r²SCAN on r²SCAN+rVV10 geometries run on α-cristobalite SiO2(101) surface with 4.9 single silanol groups per nm², Cl atom (bonded to Al; one of 5 alike) of intact adsorbed Al2Cl6, surface concentration Γ = 0.61 nm⁻² (remark: partly dissociated, with a bond stretched by over 18%; at best metastable, as a reacted form is lower) finished: Bader charge of Cl (ground state) = -0.78 e, Bader charge of Cl (with the core hole, counting its charge) = 0.05 e, adsorbate's gain of Bader electrons with the core hole (which overstates the charge transfer) = 0.06, range of the initial-state Cl 2p3/2 shifts over the like atoms (highest less lowest) = 0.55 eV
r²SCAN on r²SCAN+rVV10 geometries run on F-terminated Si(100)-(2×1) (one F per dimer atom), Cl atom (bonded to Si of the surface) of reacted BCl3 (split into BCl2F (with F from the slab, with no bond to the surface) and Cl (on Si)), surface concentration Γ = 0.85 nm⁻² (remark: other products may be lower) finished: Bader charge of Cl (ground state) = -0.73 e, Bader charge of Cl (with the core hole, counting its charge) = 0.00 e, adsorbate's gain of Bader electrons with the core hole (which overstates the charge transfer) = 0.26
r²SCAN on r²SCAN+rVV10 geometries run on bare TiN(100), Cl atom (bonded to Ti, and to Ti of the surface; one of 4 alike) of intact adsorbed TiCl4, coverage 0.86 per nm² finished: Bader charge of Cl (ground state) = -0.68 e, Bader charge of Cl (with the core hole, counting its charge) = -0.06 e, adsorbate's gain of Bader electrons with the core hole (which overstates the charge transfer) = 0.62
r²SCAN on r²SCAN+rVV10 geometries run on Ru(0001) slab with an ordered (2×2) overlayer of O adatoms in threefold hcp positions (¼ monolayer), Cl atom (in Cl3OW; bonded to W) of reacted WOCl4 (split into Cl3OW (on O and Ru) and Cl (on Ru)), surface concentration Γ = 0.99 nm⁻² (remark: other products may be lower) finished: Bader charge of Cl (ground state) = -0.49 e, Bader charge of Cl (with the core hole, counting its charge) = 0.04 e, adsorbate's gain of Bader electrons with the core hole (which overstates the charge transfer) = 0.87
r²SCAN on r²SCAN+rVV10 geometries run on HfO2(001) (monoclinic, aminated, 3.8 bridging NH2 + 3.8 bridging OH per nm²), Cl atom (in ClMoO2; bonded to Mo; accepting an H bond from N) of the adsorbed product of the step N-H* + MoO2Cl2 → N-MoO2Cl* + HCl, surface concentration Γ = 0.95 nm⁻² (remark: the surface is metastable, as it has a lower form; the product may have lower forms) finished: Bader charge of Cl (ground state) = -0.57 e, Bader charge of Cl (with the core hole, counting its charge) = 0.07 e, adsorbate's gain of Bader electrons with the core hole (which overstates the charge transfer) = 0.28
r²SCAN on r²SCAN+rVV10 geometries run on clean NiAl(110), Cl atom (bonded to In) of intact adsorbed InCl3, surface concentration Γ = 1.08 nm⁻² (remark: a charge-transfer final state, so the main line may lie higher) finished: Bader charge of Cl (with the core hole, counting its charge) = 0.06 e, adsorbate's gain of Bader electrons with the core hole (which overstates the charge transfer) = 0.67
r²SCAN on r²SCAN+rVV10 geometries run on bare Mo(110), Cl atom (in ClMoO2; bonded to Mo) of reacted MoO2Cl2 (split into ClMo (on Mo), 2 × O (on Mo) and Cl (on Mo)), coverage 0.89 per nm² (remark: other products may be lower; a charge-transfer final state, so the main line may lie higher) finished: Bader charge of Cl (with the core hole, counting its charge) = 0.01 e, adsorbate's gain of Bader electrons with the core hole (which overstates the charge transfer) = 0.83
r²SCAN on r²SCAN+rVV10 geometries run on adsorbate-free Ir (111) facet, Cl atom (bonded to Mo, and to Ir of the surface; Cl-Mo 2.42 Å, Cl-surface Ir 2.44 Å) of intact adsorbed MoO2Cl2, surface concentration Γ = 0.98 nm⁻² (remark: partly dissociated, with a bond stretched by over 18%; at best metastable, as a reacted form is lower) finished: Bader charge of Cl (ground state) = -0.44 e, Bader charge of Cl (with the core hole, counting its charge) = 0.01 e, adsorbate's gain of Bader electrons with the core hole (which overstates the charge transfer) = 0.68
r²SCAN on r²SCAN+rVV10 geometries run on clean RuAl(110), Cl atom (bonded to Si) of intact adsorbed SiMeCl3, surface concentration Γ = 1.00 nm⁻² (remark: at best metastable, as a reacted form is lower) finished: Bader charge of Cl (ground state) = -0.74 e
r²SCAN on r²SCAN+rVV10 geometries run on amorphous Al2O3 with 7.2 OH per nm², Cl atom (bonded to Si; Cl-Si 2.08 Å) of intact adsorbed SiMeCl3, coverage 0.90 per nm² (remark: one small patch, and a learned potential made the glass; the surface is metastable, as it has a lower form; at best metastable, as a reacted form is lower; a bond of the surface opens) finished: Bader charge of Cl (ground state) = -0.76 e, Bader charge of Cl (with the core hole, counting its charge) = -0.01 e, adsorbate's gain of Bader electrons with the core hole (which overstates the charge transfer) = 0.09
r²SCAN on r²SCAN+rVV10 geometries run on bare Rh(111), Cl atom (bonded to Hf) of intact adsorbed HfCl4, coverage 1.01 per nm² finished: Bader charge of Cl (ground state) = -0.62 e, Bader charge of Cl (with the core hole, counting its charge) = 0.04 e, adsorbate's gain of Bader electrons with the core hole (which overstates the charge transfer) = 0.62
r²SCAN on r²SCAN+rVV10 geometries run on bare (10-10)-oriented β-Si3N4 surface, Cl atom (bonded to Si of the surface; one of 2 alike) of reacted HfCl4 (split into Cl2Hf (on N and Si) and 2 × Cl (on Si)), surface concentration Γ = 0.76 nm⁻² (remark: other products may be lower) finished: Bader charge of Cl (ground state) = -0.77 e, Bader charge of Cl (with the core hole, counting its charge) = 0.01 e, adsorbate's gain of Bader electrons with the core hole (which overstates the charge transfer) = 0.20
r²SCAN on r²SCAN+rVV10 geometries run on bare Cu(111), Cl atom (in ClIn; bonded to In) of reacted InCl3 (split into ClIn (on Cu) and 2 × Cl (on Cu)), coverage 1.14 per nm² (remark: other products may be lower) finished: Bader charge of Cl (ground state) = -0.55 e
r²SCAN on r²SCAN+rVV10 geometries run on bare amorphous InGaZnO4, Cl atom (bonded to 2 Zn of the surface) of reacted Cl2 (split into Cl (on Zn) and Cl (on O and Zn)), coverage 0.86 per nm² (remark: one small patch, and a learned potential made the glass; other products may be lower) finished: Bader charge of Cl (ground state) = -0.57 e, Bader charge of Cl (with the core hole, counting its charge) = 0.09 e, adsorbate's gain of Bader electrons with the core hole (which overstates the charge transfer) = 0.29
r²SCAN on r²SCAN+rVV10 geometries run on clean NiSi(010) surface (indexed in Pnma with b as the shortest axis), Cl atom (bonded to Ta, and to Ni of the surface; Cl-Ta 2.44 Å, Cl-surface Ni 2.31 Å) of intact adsorbed TaCl5, surface concentration Γ = 0.89 nm⁻² (remark: the thin slab distorts; the surface is metastable, as it has a lower form; at best metastable, as a reacted form is lower) finished: Bader charge of Cl (ground state) = -0.57 e, Bader charge of Cl (with the core hole, counting its charge) = -0.02 e, adsorbate's gain of Bader electrons with the core hole (which overstates the charge transfer) = 0.69
r²SCAN on r²SCAN+rVV10 geometries run on bare AlN(10-10), Cl atom (in CH3AlCl; bonded to Al, and to Al of the surface) of reacted AlMe2Cl (split into CH3AlCl (on Al and N) and CH3 (on Al)), coverage 1.08 per nm² (remark: other products may be lower) finished: Bader charge of Cl (ground state) = -0.86 e, Bader charge of Cl (with the core hole, counting its charge) = -0.08 e, adsorbate's gain of Bader electrons with the core hole (which overstates the charge transfer) = 0.18